First-principles data

AM05 gives neutral antisite ruthenium on the aluminum sublattice in ruthenium aluminide (RuAl) (#123) (under -2.4% of biaxial strain in the (001) plane, 32-atom cell, Al-rich) (remark: doubtful: it includes the strain energy of another functional's geometry) a formation energy E_f of 3.63 eV.

DFT-PBE gives the (010) surface of VTaO₅ (#11) (5.6 Å film) a surface energy of 0.43 J/m².

DFT-PBE predicts that a neutral missing oxygen atom (site 8 of 8) in ordered Zr₀.₂₅Ti₀.₇₅O₂ (#6) (24-atom cell) has a calculated widest gap in the density of states around EF of 2.768 eV and a calculated HOMO-LUMO gap of 0.355 eV.

MACE-MPA-0 (machine-learned potential) gives the (100) surface of NiIrLaAs₂ (#129) (8.7 Å film) a surface energy of 0.91 J/m².

DFT-PBE gives ordered Cs₀.₂₅K₀.₇₅Cl (#229) a low-frequency dielectric constant of 16.2.

DFT-r2SCAN gives the (100) surface of ordered CdSe₀.₅Te₀.₅ (#129) (8.3 Å film) a surface energy of 0.12 J/m².

DFT-r2SCAN gives neutral antisite scandium on the tin sublattice in Sn₃Sc (#194) (24-atom cell, Sc-rich) (remark: doubtful: it includes the strain energy of another functional's geometry) a formation energy E_f of -1.90 eV.

DFT-r2SCAN gives ordered Si₀.₅Ge₀.₅ (#4) a lattice constant a of 11.10 angstrom, a cell length b of 5.550 angstrom, a lattice constant c of 11.10 angstrom and a β angle of the conventional unit cell of 90.01 °.

EAM (force field) gives the (11-20) surface of FeCo (#187) (6.1 Å film) a surface energy of 2.02 J/m².

DFT-PBE predicts that the (110) surface of TiHfGe₂Si₂ (#22) (6.5 Å film) has a surface energy of 1.48 J/m².

DFT-PBEsol gives Mg₂GeSiN₄ (#7) a lattice constant a of 5.087 angstrom, a cell length b of 5.388 angstrom, a lattice constant c of 8.278 angstrom, a volumetric mass density of 3.802 g/cm3, a mean NN distance of 1.843 angstrom and a β angle of the conventional unit cell of 127.8 °.

DFT-PBEsol predicts that a nitrogen-on-oxygen substitution (site 2 of 2) in BZO (BaZrO₃) (#140) (16.7% N) (remark: doubtful) has a max. atomic spin moment ms of 0.630 μB.

SevenNet-l3i5 (machine-learned potential) predicts that the (11-20) surface of MoTaC₂ (#187) (5.9 Å film) has a surface energy of 2.83 J/m².

MACE-MPA-0+D3(BJ) (machine-learned potential) gives Mg substituting for Al in InAlN2 (P3m1) (1 in 9) a substitution energy of 1.56 eV.

DFT-r2SCAN predicts that a 2D form of Sn₂TiZrS₄Se₄ has a ΔE_mix vs. isostructural 2D TiSnS₂Se₂ and 2D ZrSnS₂Se₂ of 2.963 meV/atom.

optB86b-vdW gives a 2D form of brucite MgH₂O₂ (#164) (2 layers) an electron affinity (EA) of 1.60 eV.